{"formula": "BaLaGa2O6", "sg": "No. 225", "xc": "OFR2", "volume [Å^3/atom]": 12.1}
{"formula": "VNb5N6", "sg": "No. 189", "xc": "PET-OMat-S (machine-learned potential)", "volume [Å^3/atom]": 10.6}
{"formula": "InGa5P5Sb", "sg": "No. 156", "case": "(0001) biaxial strain, ε = +2.4%", "xc": "DFT-HSE06", "volume [Å^3/atom]": 23.5}
{"formula": "HgIn4Sb4S", "sg": "No. 160", "case": "ε_[1-100] = +1%, uniaxial", "xc": "DFT-PBEsol", "volume [Å^3/atom]": 33.0}
{"formula": "GaBAs2", "sg": "No. 115", "xc": "AM05", "volume [Å^3/atom]": 17.9}
{"formula": "Ti6CuPd", "sg": "No. 200", "xc": "DFT-r2SCAN", "volume [Å^3/atom]": 15.7}
{"formula": "Cs3Rb2CuSb2", "sg": "No. 166", "xc": "rev-vdW-DF2", "volume [Å^3/atom]": 42.9}
{"formula": "KVF2Cl2", "sg": "No. 123", "xc": "DFT-r2SCAN", "volume [Å^3/atom]": 20.3}
{"formula": "HgCdSeTe", "sg": "No. 24", "xc": "optPBE-vdW", "volume [Å^3/atom]": 33.8}
{"formula": "CaMgPH", "sg": "No. 166", "case": "(11-20) biaxial strain, ε = +2%", "xc": "MACE-MPA-0 (machine-learned potential)", "volume [Å^3/atom]": 19.2}
{"formula": "GeC", "sg": "No. 136", "xc": "BLYP", "volume [Å^3/atom]": 13.5}
{"formula": "LaNiAl4Ge2", "sg": "No. 166", "case": "(0001) biaxial strain, ε = -2%", "xc": "DFT-PBEsol", "volume [Å^3/atom]": 18.6}
{"formula": "Y3PdAg2", "sg": "P4/mmm", "xc": "PET-OMat-S (machine-learned potential)", "volume [Å^3/atom]": 23.3}
{"formula": "K2NaI2Br", "sg": "No. 71", "xc": "PET-OMat-S (machine-learned potential)", "volume [Å^3/atom]": 40.2}
{"formula": "PtNi5", "sg": "No. 187", "case": "(0001) biaxial strain, ε = -1.5%", "xc": "HSEsol", "remark": "doubtful", "volume [Å^3/atom]": 11.8}
{"formula": "Zn3Ir", "sg": "No. 139", "xc": "TM", "volume [Å^3/atom]": 13.4}